DFT results

hexagonal vanadium aluminum carbide (V2AlC) (P63/mmc), Bi at the C position by PBEsol on r²SCAN geometries (remark: not checked against measurements) => dissolution energy of Bi with bulk Bi and diamond as reference states 10.23 eV
hexagonal zinc oxide (ZnO) (P63mc), (0001) surface plane, wurtzite, slab of 20.9 Å, 1×1 relaxed cell, 1.98 Å spacing between the cut planes, Zn termination (O on the reverse face), O atom at a depth of 0.46 Å below the outermost atom by r2SCAN (remark: may depend on the slab's thickness) => z − z_bulk (z along the outward surface normal) 0.06 angstrom, lateral displacement relative to the bulk-terminated position 0.00 angstrom, Bader effective charge Q -1.28 e, nearest O–Zn separation 1.925 angstrom